Calculated properties

Task: estimate the GGA-PBEsol result for the (11-20) surface plane of Al3BiAsSb in P3m1 (thickness t = 6.4 Å).
Answer: surface energy 0.59 J/m²

Q: What does LDA (VWN) give for BaSrF2I2 in Imma (remark: doubtful)?
A: The hole mass (harmonic mean over directions) is 0.973 m_e.

Q: What does PBE+D3(BJ) give for ordered InTe0.5Se0.5 in R3m?
A: The volume is 32.1 Å³ per atom.

Q: What does GGA-PBE give for Fe3Co2Ni in P4/mmm ((001) biaxial strain, ε_∥ = -3%) (remark: doubtful)?
A: The lattice constant c is 8.936 Å.